Sr₃Ca₂ZnN₃Cl₃ (Cm, No. 8) by GGA-PBEsol (remark: doubtful) -> hole effective mass (harmonic mean over directions) 1.427 m₀
Cu₂InGaO₄ (C2/m, No. 12) by GGA-PBEsol (remark: doubtful) -> hole effective mass (harmonic mean over directions) 2.827 m₀
CsAcF₄ (P4/mmm, No. 123) by GGA-PBEsol (remark: doubtful) -> hole effective mass (harmonic mean over directions) 2.950 m₀
GaAl₃P₂Sb₂ (P4̄m2, No. 115) by MS-B86bl -> hole effective mass (harmonic mean over directions) 0.236 m₀
Mg₂CdZnO₄ (P3m1, No. 156) by PBEsol+U -> hole effective mass (harmonic mean over directions) 1.088 m₀
YWN₃ (Pm, No. 6) by r²SCAN -> hole effective mass (harmonic mean over directions) 0.525 m₀
K₂Mg₃SiP₄ (C222, No. 21) by GGA-PBEsol -> hole effective mass (harmonic mean over directions) 0.903 m₀, shear modulus (VRH average) 14.17 GPa, isotropic Young's modulus in the Voigt–Reuss–Hill (VRH) scheme 36.12 GPa, Hill-averaged Poisson ratio 0.275, vL (polycrystal) 4.635 km/s
InAlB₂N₄ (Pm, No. 6) by r²SCAN -> hole effective mass (harmonic mean over directions) 0.697 m₀
Mo4S7Se (Cm) by DFT-LDA -> hole effective mass (harmonic mean over directions) 0.785 m₀
InAlTeS₂ (Cm, No. 8) by rVV10 (remark: doubtful: the gap is so narrow that the bands may be inverted) -> hole effective mass (harmonic mean over directions) 1.743 m₀
Na2MgSiTe4 (I-4) by GGA-PBEsol -> hole effective mass (harmonic mean over directions) 0.469 m₀
Y4SeS5 (P-1) by GGA-PBEsol (remark: doubtful) -> hole effective mass (harmonic mean over directions) 0.679 m₀
RbNaCdS₂ (I4̄m2, No. 119) by r²SCAN -> hole effective mass (harmonic mean over directions) 0.899 m₀
InAsS₄ (I4̄, No. 82) by GGA-PBEsol (remark: doubtful) -> hole effective mass (harmonic mean over directions) 0.892 m₀
LiZn₂InSe₄ (I4̄2m, No. 121) by optB88-vdW -> hole effective mass (harmonic mean over directions) 0.320 m₀
Na₃LuBrCl₅ (P1, No. 1) by GGA-PBEsol -> hole effective mass (harmonic mean over directions) 1.953 m₀, shear modulus (VRH average) 9.54 GPa, isotropic Young's modulus in the Voigt–Reuss–Hill (VRH) scheme 24.90 GPa, Hill-averaged Poisson ratio 0.305, vL (polycrystal) 3.286 km/s
Zn3STe2 (P63mc) by mTASK -> hole effective mass (harmonic mean over directions) 0.333 m₀
SnCdHgZnS₄ (Pm, No. 6) by GGA-PBEsol (remark: doubtful) -> hole effective mass (harmonic mean over directions) 1.411 m₀
K4AuI2Cl (P2/m) by GGA-PBEsol (remark: doubtful) -> hole effective mass (harmonic mean over directions) 1.204 m₀
ordered GeS₁.₅Se₀.₅ (Cm, No. 8) by DFT-LDA -> hole effective mass (harmonic mean over directions) 1.333 m₀
ordered Mg₀.₈Zn₀.₂O (C2/m, No. 12) by AM05 -> hole effective mass (harmonic mean over directions) 1.216 m₀
NaAlS₂ (C2/c, No. 15) by MS2 -> hole effective mass (harmonic mean over directions) 1.898 m₀
RbMgSb (P4/nmm) by TASK (remark: doubtful) -> hole effective mass (harmonic mean over directions) 0.602 m₀
CaSn₂Se₃ (P3̄m1, No. 164) by r²SCAN -> hole effective mass (harmonic mean over directions) 0.171 m₀
TiIrCdAl (F4̄3m, No. 216) by r²SCAN -> hole effective mass (harmonic mean over directions) 0.696 m₀
AlBPSb (P3m1, No. 156) by TASK -> hole effective mass (harmonic mean over directions) 0.248 m₀
K₂Au₂Se₃S (Amm2, No. 38) by r²SCAN -> hole effective mass (harmonic mean over directions) 1.700 m₀, maximum zone-centre vibrational frequency of the computational cell 309.7 cm-1, KAuSe₂–KAuS₂ mixing energy (P4/mbm endmembers as reference) 3.917 meV/atom
Sr4HfPbO8 (P2/m) by GGA-PBEsol -> hole effective mass (harmonic mean over directions) 2.314 m₀, shear modulus (VRH average) 54.04 GPa, isotropic Young's modulus in the Voigt–Reuss–Hill (VRH) scheme 139.5 GPa, maximum zone-centre vibrational frequency of the computational cell 617.2 cm-1, Sr₂HfO₄–Sr₂PbO₄ mixing energy (Pbam endmembers as reference) 5.640 meV/atom, Hill-averaged Poisson ratio 0.290
In₂Ga₂Al₃As₇ (R3m, No. 160) by r²SCAN -> hole effective mass (harmonic mean over directions) 0.194 m₀
BeCuP (F4̄3m, No. 216) by PBEsol+D3(BJ) -> hole effective mass (harmonic mean over directions) 0.264 m₀, shear modulus (VRH average) 49.53 GPa, isotropic Young's modulus in the Voigt–Reuss–Hill (VRH) scheme 132.8 GPa, stiffness matrix element C11 194.0 GPa, stiffness matrix element C12 110.8 GPa
Bi3SbS4Te2 (Cm) by HSE06+D3(BJ) -> hole effective mass (harmonic mean over directions) 0.330 m₀, maximum zone-centre vibrational frequency of the computational cell 261.4 cm-1
SnSi₅ (Imm2, No. 44) by GGA-PBEsol (remark: doubtful: the gap is so narrow that the bands may be inverted) -> hole effective mass (harmonic mean over directions) 0.190 m₀